DFT-r2SCAN predicts that a Zr atom occupying a Th lattice site (ZrTh) in BiThSe (P4/nmm) (on 1 of 8 sublattice sites) (remark: doubtful: the result may have an error that comes from the set-up or the analysis) has a mean dopant–neighbour distance over the 9 closest atoms of 3.278 Å.